Simulation summary

When the reaction O-H* + Ti(NEtMe)4 → O-Ti(NEtMe)3* + HNEtMe (first ligand exchange) on α-cristobalite SiO2(101) with 4.9 single silanols per nm² (1.63 nm² cell) is calculated with HSE06-D3(BJ)//r2SCAN+rVV10 with a ωB97M-V cluster correction (remark: not checked against measurements), the adsorption energy prior to reaction (negative values indicate binding) is -1.16 eV, the net energy change from isolated reactants to isolated products is -1.55 eV, the reaction energy ΔEr before product desorption, referenced to the separated reactants is -1.88 eV and the ΔE_des (gaseous product) is 0.32 eV.